Calculated properties

Q: What does PBE0-D4//rev-vdW-DF2 give for the sublimation 1/2 Ti2(C6H15NSi)2(NMe2)4(s) → TiC10H27N3Si(g) (C6H15NSi has SMILES CC[Si]([N-2])(CC)CC) (crystalline molecular solid, P21/c symmetry, primitive-cell Z = 2) (remark: the same calculation in rev-vdW-DF2 missed its lab check on differences between like compounds)?
A: The static sublimation energy (no vibrations) is 287.3 kJ/mol and the sublimation enthalpy at 298 K is 283.9 kJ/mol.

Task: estimate the r2SCAN-D4//rev-vdW-DF2 result for the sublimation Zn2(C5Me5)2(s) → Zn2(C5Me5)2(g) (molecular crystal, space group P-1, 2 formula units per primitive cell) (remark: the same calculation in rev-vdW-DF2 missed its lab check on differences between like compounds).
Answer: static sublimation energy (no vibrations) 120.8 kJ/mol, sublimation enthalpy at 298 K 117.4 kJ/mol and D4 dispersion part of the static sublimation energy 87.2 kJ/mol

Task: estimate the r2SCAN-D4//rev-vdW-DF2 result for solid Hf(C14H18Si2)(NEt2)2 (C14H18Si2 has SMILES C[Si]1(C)c2ccc[c-]2[Si](C)(C)c2ccc[c-]21) (molecular crystal, space group P21/c, 4 formula units per primitive cell, hypothetical packing copied from the Zr analogue) (remark: the same calculation in rev-vdW-DF2 missed its lab check on differences between like compounds).
Answer: static sublimation energy (no vibrations) 125.0 kJ/mol, sublimation enthalpy at 298 K (estimated as the static energy minus 2RT) 120.1 kJ/mol and D4 dispersion part of the static sublimation energy 92.0 kJ/mol

Task: estimate the rev-vdW-DF2 result for solid Ta(dmamp)2(NtBu)Cl (molecular crystal, space group P21/c, 4 formula units per primitive cell) (remark: this method missed its lab check on differences between like compounds; this functional's sublimation energies depend on the pseudopotentials).
Answer: static sublimation energy (no vibrations) 124.9 kJ/mol, sublimation enthalpy at 298 K (estimated as the static energy minus 2RT) 119.9 kJ/mol, energy to separate the crystal into unrelaxed molecules 130.9 kJ/mol and energy change of a free molecule on relaxing from its shape in the crystal -6.0 kJ/mol

Q: What does r2SCAN+rVV10//rev-vdW-DF2 give for solid In(CH2tBu)(acac)(Me) (CH2tBu has SMILES CC(C)(C)[CH2-]) (crystalline molecular solid, P21/c symmetry, primitive-cell Z = 4) (remark: the same calculation in rev-vdW-DF2 missed its lab check on differences between like compounds)?
A: The static sublimation energy (no vibrations) is 118.5 kJ/mol and the sublimation enthalpy at 298 K is 113.0 kJ/mol.

Q: What does PBE0-D4//rev-vdW-DF2 give for the sublimation 1/2 Sn2(NEt2)2(Me)4Cl2(s) → SnC6ClH16N(g) (crystalline molecular solid, C2/c symmetry, primitive-cell Z = 4) (remark: the same calculation in rev-vdW-DF2 missed its lab check on differences between like compounds)?
A: The static sublimation energy (no vibrations) is 97.7 kJ/mol and the sublimation enthalpy at 298 K (estimated as the static energy minus 2RT) is 92.7 kJ/mol.

Task: estimate the r2SCAN-D4//rev-vdW-DF2 result for solid Si4O4Cl8 (SMILES Cl[Si]1(Cl)O[Si](Cl)(Cl)O[Si](Cl)(Cl)O[Si](Cl)(Cl)O1) (molecular crystal, space group P-1, Z = 1 in the primitive cell) (remark: the same calculation in rev-vdW-DF2 missed its lab check on differences between like compounds).
Answer: static sublimation energy (no vibrations) 104.9 kJ/mol, sublimation enthalpy at 298 K 100.2 kJ/mol and D4 dispersion part of the static sublimation energy 74.1 kJ/mol

Q: What does rev-vdW-DF2 give for the direct conversion of solid Mo2Cl10 into Mo2Cl10 vapor (molecular crystal in the Pnma structure, primitive cell containing 4 formula units) (remark: this method missed its lab check on differences between like compounds; the crystal's electronic state is unsure; this functional's sublimation energies depend on the pseudopotentials)?
A: The static sublimation energy (no vibrations) is 139.8 kJ/mol, the sublimation enthalpy at 298 K is 135.0 kJ/mol, the energy to separate the crystal into unrelaxed molecules is 142.0 kJ/mol and the energy change of a free molecule on relaxing from its shape in the crystal is -2.2 kJ/mol.

Task: estimate the r2SCAN+rVV10//rev-vdW-DF2 result for the sublimation Ti2(C10H15N)2(NMe2)4(s) → Ti2(C10H15N)2(NMe2)4(g) (C10H15N has SMILES [N-2]C12CC3CC(CC(C3)C1)C2) (crystalline molecular solid, P21/c symmetry, primitive-cell Z = 2) (remark: the same calculation in rev-vdW-DF2 missed its lab check on differences between like compounds).
Answer: static sublimation energy (no vibrations) 182.4 kJ/mol and sublimation enthalpy at 298 K (estimated as the static energy minus 2RT) 177.4 kJ/mol

Task: estimate the PBE0-D4//rev-vdW-DF2 result for the sublimation 1/2 Ga2(C7H10F6NO2)2(Me)4(s) → GaC9F6H16NO2(g) (C7H10F6NO2 has SMILES COCCNCC([O-])(C(F)(F)F)C(F)(F)F) (molecular crystal, SG P21/c, 2 f.u./primitive cell, hypothetical packing modeled on the In analog) (remark: the same calculation in rev-vdW-DF2 missed its lab check on differences between like compounds; the molecule's bonds changed as the crystal relaxed, so its structure may be wrong; the molecule's bonding changes as it leaves the crystal).
Answer: static sublimation energy (no vibrations) 98.5 kJ/mol and sublimation enthalpy at 298 K (estimated as the static energy minus 2RT) 93.6 kJ/mol

Q: What does r2SCAN+rVV10//rev-vdW-DF2 give for Rh(C5H7O2)3(cr) (molecular crystal, SG P21/c, 4 f.u./primitive cell, hypothetical packing modeled on the Cr analog) (remark: the same calculation in rev-vdW-DF2 missed its lab check on differences between like compounds)?
A: The static sublimation energy (no vibrations) is 155.9 kJ/mol and the sublimation enthalpy at 298 K is 149.2 kJ/mol.

Q: What does r2SCAN-D4//rev-vdW-DF2 give for solid Ga(C5H13N3)H3 (C5H13N3 has SMILES CN(C)C(=N)N(C)C) (crystalline molecular solid, P21/c symmetry, primitive-cell Z = 4) (remark: the same calculation in rev-vdW-DF2 missed its lab check on differences between like compounds)?
A: The static sublimation energy (no vibrations) is 105.0 kJ/mol, the sublimation enthalpy at 298 K (estimated as the static energy minus 2RT) is 100.1 kJ/mol and the D4 dispersion part of the static sublimation energy is 43.2 kJ/mol.

Task: estimate the r2SCAN+rVV10//rev-vdW-DF2 result for solid Al(C8H19N2)Cl2 (C8H19N2 has SMILES CN(C)CC[N-]C(C)(C)C) (P21 molecular crystal, primitive cell of 2 formula units) (remark: the same calculation in rev-vdW-DF2 missed its lab check on differences between like compounds).
Answer: static sublimation energy (no vibrations) 115.0 kJ/mol and sublimation enthalpy at 298 K (estimated as the static energy minus 2RT) 110.0 kJ/mol

Q: What does PBE0-D4//rev-vdW-DF2 give for solid Ga(C7H9N)Cl3 (C7H9N has SMILES Cc1cncc(C)c1) (crystalline molecular solid, P-1 symmetry, primitive-cell Z = 2) (remark: the same calculation in rev-vdW-DF2 missed its lab check on differences between like compounds)?
A: The static sublimation energy (no vibrations) is 123.9 kJ/mol, the sublimation enthalpy at 298 K is 117.0 kJ/mol and the D4 dispersion part of the static sublimation energy is 101.7 kJ/mol.

Task: estimate the PBE0-D4//rev-vdW-DF2 result for the sublimation 1/2 In2(OtBu)6(s) → InC12H27O3(g) (molecular crystal, space group P-1, 1 formula unit per primitive cell, an ordered model of a disordered crystal) (remark: the same calculation in rev-vdW-DF2 missed its lab check on differences between like compounds).
Answer: static sublimation energy (no vibrations) 175.9 kJ/mol and sublimation enthalpy at 298 K 171.1 kJ/mol

Q: What does rev-vdW-DF2 give for solid Ti(C11H20N3)(iPr-guan)(NMe2)2 (C11H20N3 has SMILES CC(C)(C)n1ccn(C(C)(C)C)c1=[N-]) (P212121 molecular crystal, primitive cell of 4 formula units) (remark: this method missed its lab check on differences between like compounds; this functional's sublimation energies depend on the pseudopotentials)?
A: The static sublimation energy (no vibrations) is 148.4 kJ/mol, the sublimation enthalpy at 298 K (estimated as the static energy minus 2RT) is 143.4 kJ/mol, the energy to separate the crystal into unrelaxed molecules is 156.0 kJ/mol and the energy change of a free molecule on relaxing from its shape in the crystal is -7.6 kJ/mol.

Q: What does r2SCAN-D4//rev-vdW-DF2 give for solid Ru(C6H5O)(C5H5) (C6H5O has SMILES [O-]C=C1C=CC=C1) (molecular crystal, space group P212121, 4 formula units per primitive cell, hypothetical packing copied from the Fe analogue) (remark: the same calculation in rev-vdW-DF2 missed its lab check on differences between like compounds)?
A: The static sublimation energy (no vibrations) is 95.9 kJ/mol, the sublimation enthalpy at 298 K is 89.4 kJ/mol and the D4 dispersion part of the static sublimation energy is 53.0 kJ/mol.

Q: What does rev-vdW-DF2 give for the sublimation 1/2 Zn2(C5H11N2)4(s) → ZnC10H22N4(g) (C5H11N2 has SMILES C=C(C)[N-]N(C)C) (molecular crystal, space group P21, 2 formula units per primitive cell) (remark: this method missed its lab check on differences between like compounds; this functional's sublimation energies depend on the pseudopotentials)?
A: The static sublimation energy (no vibrations) is 147.5 kJ/mol and the sublimation enthalpy at 298 K (estimated as the static energy minus 2RT) is 142.5 kJ/mol.

Task: estimate the r2SCAN+rVV10//rev-vdW-DF2 result for the sublimation Al2(C7H17N2)2H4(s) → Al2(C7H17N2)2H4(g) (C7H17N2 has SMILES CN(C)CC(C)(C)C[NH-]) (molecular crystal, SG P21/c, 2 f.u./primitive cell, hypothetical packing modeled on the Ga analog) (remark: the same calculation in rev-vdW-DF2 missed its lab check on differences between like compounds).
Answer: static sublimation energy (no vibrations) 96.4 kJ/mol and sublimation enthalpy at 298 K (estimated as the static energy minus 2RT) 91.5 kJ/mol

Q: What does r2SCAN-D4//rev-vdW-DF2 give for solid C6H20N4Si (SMILES CN(C)N[Si](C)(C)NN(C)C) (crystalline molecular solid, P-1 symmetry, primitive-cell Z = 2) (remark: the same calculation in rev-vdW-DF2 missed its lab check on differences between like compounds)?
A: The static sublimation energy (no vibrations) is 86.8 kJ/mol, the sublimation enthalpy at 298 K is 80.0 kJ/mol and the D4 dispersion part of the static sublimation energy is 49.9 kJ/mol.

Task: estimate the r2SCAN+rVV10//rev-vdW-DF2 result for the sublimation Ta4F20(s) → Ta4F20(g) (molecular crystal, space group C2/m, 1 formula unit per primitive cell) (remark: the same calculation in rev-vdW-DF2 missed its lab check on differences between like compounds).
Answer: static sublimation energy (no vibrations) 177.5 kJ/mol and sublimation enthalpy at 298 K 172.7 kJ/mol

Task: estimate the r2SCAN-D4//rev-vdW-DF2 result for solid Pd(C8H5F3NO)2 (C8H5F3NO has SMILES [O-]C(=Cc1ccccn1)C(F)(F)F) (crystalline molecular solid, P-1 symmetry, primitive-cell Z = 2) (remark: the same calculation in rev-vdW-DF2 missed its lab check on differences between like compounds).
Answer: static sublimation energy (no vibrations) 147.6 kJ/mol, sublimation enthalpy at 298 K (estimated as the static energy minus 2RT) 142.6 kJ/mol and D4 dispersion part of the static sublimation energy 90.6 kJ/mol

Task: estimate the PBE0-D4//rev-vdW-DF2 result for solid Al(C9H18NO)(C7H13N)H2 (C9H18NO has SMILES CC1(C)CCCC(C)(C)N1[O-], C7H13N has SMILES C1CN2CCC1CC2) (crystalline molecular solid, P21/m symmetry, primitive-cell Z = 2) (remark: the same calculation in rev-vdW-DF2 missed its lab check on differences between like compounds).
Answer: static sublimation energy (no vibrations) 112.2 kJ/mol, sublimation enthalpy at 298 K (estimated as the static energy minus 2RT) 107.2 kJ/mol and D4 dispersion part of the static sublimation energy 111.7 kJ/mol

Task: estimate the r2SCAN+rVV10//rev-vdW-DF2 result for solid In2(C4H10N2O2)(Me)4 (C4H10N2O2 has SMILES CN([O-])CCN(C)[O-]) (molecular crystal, space group Pbcn, 4 formula units per primitive cell, hypothetical packing copied from the Ga analogue) (remark: the same calculation in rev-vdW-DF2 missed its lab check on differences between like compounds; the real compound may be bridged, and far less volatile).
Answer: static sublimation energy (no vibrations) 115.4 kJ/mol and sublimation enthalpy at 298 K (estimated as the static energy minus 2RT) 110.4 kJ/mol

Task: estimate the r2SCAN-D4//rev-vdW-DF2 result for solid Hf(hmds)(C5H5)Cl2 (molecular crystal, SG P-1, 2 f.u./primitive cell, hypothetical packing modeled on the Ti analog) (remark: the same calculation in rev-vdW-DF2 missed its lab check on differences between like compounds).
Answer: static sublimation energy (no vibrations) 104.0 kJ/mol, sublimation enthalpy at 298 K (estimated as the static energy minus 2RT) 99.0 kJ/mol and D4 dispersion part of the static sublimation energy 67.7 kJ/mol

Task: estimate the r2SCAN+rVV10//rev-vdW-DF2 result for the direct conversion of solid Co2(CO)8 into Co2(CO)8 vapor (crystalline molecular solid, P21/m symmetry, primitive-cell Z = 4) (remark: the same calculation in rev-vdW-DF2 missed its lab check on differences between like compounds).
Answer: static sublimation energy (no vibrations) 103.0 kJ/mol and sublimation enthalpy at 298 K 98.1 kJ/mol

Q: What does r2SCAN+rVV10//rev-vdW-DF2 give for solid Hf(C6H10NO2)2(OtBu)2 (C6H10NO2 has SMILES CC([O-])=CC(=O)N(C)C) (molecular crystal, space group C2/c, 2 formula units per primitive cell, hypothetical packing copied from the Ti analogue) (remark: the same calculation in rev-vdW-DF2 missed its lab check on differences between like compounds)?
A: The static sublimation energy (no vibrations) is 165.3 kJ/mol and the sublimation enthalpy at 298 K (estimated as the static energy minus 2RT) is 160.3 kJ/mol.

Task: estimate the PBE0-D4//rev-vdW-DF2 result for solid Sn(C7H15N2O)2 (C7H15N2O has SMILES CN(C)C([O-])=NC(C)(C)C) (crystalline molecular solid, P-1 symmetry, primitive-cell Z = 2) (remark: the same calculation in rev-vdW-DF2 missed its lab check on differences between like compounds).
Answer: static sublimation energy (no vibrations) 107.3 kJ/mol, sublimation enthalpy at 298 K 102.2 kJ/mol and D4 dispersion part of the static sublimation energy 119.5 kJ/mol

Q: What does PBE0-D4//rev-vdW-DF2 give for solid Y(C12H19N2)(C5H5)2 (C12H19N2 has SMILES CC(C)N=C([N-]C(C)C)C1=CC=CC1) (molecular crystal, space group P21/c, 4 formula units per primitive cell) (remark: the same calculation in rev-vdW-DF2 missed its lab check on differences between like compounds)?
A: The static sublimation energy (no vibrations) is 118.7 kJ/mol, the sublimation enthalpy at 298 K (estimated as the static energy minus 2RT) is 113.7 kJ/mol and the D4 dispersion part of the static sublimation energy is 128.6 kJ/mol.

Task: estimate the PBE0-D4//rev-vdW-DF2 result for solid Zr(C9H18N2O)2 (C9H18N2O has SMILES CC1(C)C[N-]CCOCC[N-]C1) (crystalline molecular solid, P21/c symmetry, primitive-cell Z = 4) (remark: the same calculation in rev-vdW-DF2 missed its lab check on differences between like compounds).
Answer: static sublimation energy (no vibrations) 116.3 kJ/mol, sublimation enthalpy at 298 K (estimated as the static energy minus 2RT) 111.4 kJ/mol and D4 dispersion part of the static sublimation energy 132.9 kJ/mol

Q: What does PBE0-D4//rev-vdW-DF2 give for the sublimation of 1/2 Ta2Br10(s) to TaBr5(g) (crystalline molecular solid, C2/m symmetry, primitive-cell Z = 3) (remark: the same calculation in rev-vdW-DF2 missed its lab check on differences between like compounds)?
A: The static sublimation energy (no vibrations) is 100.3 kJ/mol and the sublimation enthalpy at 298 K is 95.4 kJ/mol.

Task: estimate the rev-vdW-DF2 result for solid Fe(C5H4SiMe3)2 (C5H4SiMe3 has SMILES C[Si](C)(C)c1cc[cH-]c1) (crystalline molecular solid, P21/c symmetry, primitive-cell Z = 2) (remark: this method missed its lab check on differences between like compounds; this functional's sublimation energies depend on the pseudopotentials).
Answer: static sublimation energy (no vibrations) 116.6 kJ/mol, sublimation enthalpy at 298 K (estimated as the static energy minus 2RT) 111.7 kJ/mol, energy to separate the crystal into unrelaxed molecules 127.1 kJ/mol and energy change of a free molecule on relaxing from its shape in the crystal -10.4 kJ/mol